Computed values

Calculations on a Zn atom (in HOZn; bonded to O, and to 2 O of the surface) of the adsorbed product of the step O-ZnEt* + OH → O-Zn(OH)* + Et (earlier: ZnEt2 binds at O-H and loses Et as C2H6) on ZnO(0001) (wurtzite, hydroxylated, 5.6 bridging OH/nm²) (adsorbate coverage of 0.92 per nm²) with PBEsol ΔSCF on r2SCAN+rVV10 geometries (remark: not checked against measurements; the slab has an unscreened polarization field; the product may have lower forms) yield a core-level Zn 2p3/2 binding-energy shift (relative to Zn bonded to 2 C in gaseous ZnEt2) of -3.43 eV.